Computed values

TiSiC2 (P3m1) / GGA-PBE / m<sub>h</sub>* (harmonic average over directions): 0.687 m₀ / shear modulus (VRH average): 82.13 GPa / Young's modulus (Voigt–Reuss–Hill average): 214.1 GPa / second-order elastic constant C<sub>11</sub>: 334.3 GPa / second-order elastic constant C<sub>12</sub>: 103.3 GPa